Calculated properties

ωB97M-V//ωB97X-D3(BJ) run on gas-phase ion-pair formation e⁻ + RhCp(vtms) → Rh(vtms)⁺ (rearranged) + Cp⁻ + e⁻, vtms: vinyltrimethylsilane (remark: not checked against measurements) finished: thermodynamic threshold energy at 0 K = 8.12 eV
r2SCAN-D4//ωB97X-D3(BJ) run on gas-phase ion-pair formation e⁻ + Cu(nacnac)(PF3) → Cu(PF3)⁻ + nacnac⁺ (rearranged) + e⁻, nacnac: N,N'-dimethyl-2,4-pentanediiminato (remark: not checked against measurements) finished: thermodynamic threshold energy at 0 K = 7.78 eV
r2SCAN-D4//ωB97X-D3(BJ) run on gas-phase dissociative electron attachment e⁻ + NbO(OH)(OiPr)2 → NbO(OH)(OiPr) + OiPr⁻ (remark: not checked against measurements) finished: thermodynamic threshold energy at 0 K = 2.95 eV
r2SCAN-D4//ωB97X-D3(BJ) run on gas-phase dissociative ionization e⁻ + Co(CO)(NO)(PMe3) → Co(CO)(NO) + PMe3⁺ + 2 e⁻ (remark: not checked against measurements) finished: thermodynamic threshold energy at 0 K = 9.44 eV